| Crystal | Symmetry | Case | Functional | Calculated HOMO-LUMO gap [eV] |
|---|---|---|---|---|
| Ag2CuPTe4 | I-4, #82 | neutral krypton in an interstitial position (Kr_i), 32 atoms per supercell | N12 | 0.043 |